First-principles data

amorphous InGaZnO4 (cooled at 3 K/ps), H atom (of a hydroxyl; nearest O at 1.001 and 1.71 Å; its O has Ga at 2.04 Å (which has 5 O), Zn at 2.16 Å (5 O), In at 2.18 Å (6 O)) at interstitial H (charge +1; as a hydroxyl; nearest metals Zn at 2.3 Å, Ga at 2.4 Å, Zn at 2.4 Å, In at 2.6 Å and Zn at 2.7 Å)
functional: LAK on r2SCAN geometries
remark: such values missed their lab check, which had only other elements; a learned potential made the glass
C_Q(²H): 0.187 MHz
quadrupolar asymmetry parameter η_Q: 0.03